Calculated properties

Formula; Space group; System; Functional; Remark; Result
gaseous IrH(CO)3; -; name: tricarbonylhydridoiridium; binary-encounter-Bethe (BEB) theory on G0W0 levels//ωB97X-D3(BJ); not checked against measurements; "total electron-impact ionization cross section at 70 eV 15.9 Å²; total electron-impact ionization cross section at 100 eV 15.8 Å²; total electron-impact ionization cross section at 200 eV 13.2 Å²; total electron-impact ionization cross section at 500 eV 8.05 Å²; total electron-impact ionization cross section at 1000 eV 4.96 Å²"
atomic N adsorbed on bare tetragonal SrTiO3(001), SrO-ended; -; coverage 0.83 per nm²; rev-vdW-DF2//r²SCAN+rVV10; "not checked against measurements; the real surface's reconstruction is left out; a bond of the surface opens"; "adsorption energy (negative if bound) -2.58 eV; adsorption energy (against half a free N2 molecule) 2.58 eV"
indium gallium oxide (amorphous, 2 In per 1 Ga); -; Ga atom (bonded to 5 O at 1.89 to 2.00 Å), defect-free, quenched sample 3; HSE06 on r²SCAN geometries; "such values missed their lab check; a learned potential made the glass"; quadrupole coupling C_Q of ⁷¹Ga 15.5 MHz
monoclinic HfO2; P21/c, monoclinic; Mg(Hf)-S(O) pair, charge -1, spin 1/2, on the O site with 3 Hf at a mean 2.08 Å, about C1 symmetry, nucleus: O with 3 Hf at 2.08 to 2.14 Å, 3.0 Å from the atom with the most spin; r²SCAN on HSE06 geometries; this charge is never the stable one; "quadrupole coupling eQVzz/h of ¹⁷O 1.53 MHz; net spin on the atom (in its Voronoi cell) 0.031 electrons"
CuCl(110); -; reaction Cu(PEt3)2* + Cl* → Cu vacancy + CuCl(PEt3)2(g) at a top Cu atom (originally bonded to 3 Cl), 1.60 nm² cell; RPBE//r²SCAN+rVV10; "not checked against measurements; the whole slab distorted, so it may not be the real surface"; desorption energy of the etch product -0.29 eV
Ta5N6; P63/mcm; F trapped at a vacancy of N, F next to 4 Ta and 4 N; r2SCAN meta-GGA; "the real crystal is probably full of vacancies, unlike this ideal one; rough, from a coarse k-mesh"; relaxation volume 1.2 Å³
amorphous phase of In-Ga-Zn-O with 1:1:4 cation stoichiometry; -; "Zn atom (neighbours O at 1.94, 1.95 and 2.04 Å; H at 1.71 Å; nearest metal Ga at 2.76 Å; 1.71 Å from the defect) at an O vacancy holding one H (charge 0; as H on metal; the missing O was bonded to 1 In and 2 Zn; nearest metals Zn at 1.8 Å, Zn at 1.9 Å, In at 2.5 Å, Zn at 2.8 Å and In at 3.0 Å)"; HSE06 on r²SCAN geometries; "a learned potential made the glass; this form is never the stable one in HSE06"; "net s spin on the atom (in its PAW sphere) 0.003 electrons; net p spin on the atom (in its PAW sphere) 0.005 electrons; net d spin on the atom (in its PAW sphere) 0.006 electrons"
Pca2_1 HfO2(111) ferroelectric capacitor with Pd(111) electrodes under short-circuit boundary conditions; -; 6 cation planes thick, fcc Pd strained to fit the film, abrupt single-domain model, polarization counted from cubic fluorite; RPBE on r²SCAN+rVV10 geometries; not checked against measurements; out-of-plane electric field in the film (negative if it opposes the polarization) -1.1 MV/cm